HSE06 predicts that the Cr interstitial (Cr_i) in ordered Mg0.75Cd0.25Te (space group P-43m, no. 215) (an ordered alloy) (remark: a lower state may be missing; this method missed its lab check on levels) has a luminescence band width at 300 K for capture of an electron by the defect with charge +2 of 0.29 eV. DD-RSH-CAM predicts that Sr on the Sn site (Sr_Sn) in rutile SnO2 (space group P4_2/mnm, no. 136) has a luminescence band width at 300 K for capture of an electron by the defect with charge 0 of 0.70 eV. DD-RSH-CAM gives Ru on the Al site (Ru_Al) in ordered Ga0.25Al0.75P (space group P-43m, no. 215) (an ordered alloy) a luminescence band width at 300 K for capture of an electron by the defect with charge +1 of 0.29 eV. DD-RSH-CAM gives the W interstitial (W_i) in ordered AlSb0.5As0.5 (space group P-4m2, no. 115) (an ordered alloy) (remark: a lower state may be missing; this method missed its lab check on levels) an emission linewidth at 300 K for hole capture by the 0 charge state of 0.20 eV. DD-RSH-CAM gives C on the Se site (C_Se) in ordered Mg0.125Zn0.875Se (space group F-43m, no. 216) (an ordered alloy, on the 16e site with 3 Zn + 1 Mg neighbours at a mean 2.47 Å) a luminescence band width at 300 K for capture of an electron by the defect with charge 0 of 0.44 eV. DD-RSH-CAM gives Pb on Al's site in Ga3AlP4 (space group P-43m) (an ordered alloy) (remark: this method missed its lab check on levels) an emission linewidth at 300 K for hole capture by the 0 charge state of 0.27 eV. HSE06 gives Ta on the Mg site (Ta_Mg) in MgAl2O4 spinel an emission linewidth at 300 K for hole capture by the +2 charge state of 0.87 eV. HSE06 gives W on the Al site (W_Al) in ordered AlSb0.75As0.25 (space group P-43m, no. 215) (an ordered alloy) a luminescence band width at 300 K for capture of an electron by the defect with charge +1 of 0.25 eV. DD-RSH-CAM gives Pt on Mg's site in MgZnSe2 (space group P-4m2) (an ordered alloy) an emission linewidth at 300 K for hole capture by the -1 charge state of 0.52 eV. DD-RSH-CAM gives Ru on the Sc site (Ru_Sc) in cubic Sc2O3 (space group Ia-3, no. 206) (on the 8a site with 6 O neighbours at a mean 2.12 Å) a luminescence band width at 300 K for capture of an electron by the defect with charge +1 of 0.74 eV. DD-RSH-CAM predicts that Li on the Ti site (Li_Ti) in tetragonal PbTiO3 (remark: a charge may not be stable) has a luminescence band width at 300 K for capture of an electron by the defect with charge -2 of 0.65 eV. HSE06 gives In on the Ge site (In_Ge) in ordered GeSe0.25S0.75 (space group P-1, no. 2) (an ordered alloy, on the 2i site with 3 S neighbours at a mean 2.44 Å) (remark: a charge may not be stable; not checked against measurements) a luminescence band width at 300 K for capture of an electron by the defect with charge 0 of 0.30 eV.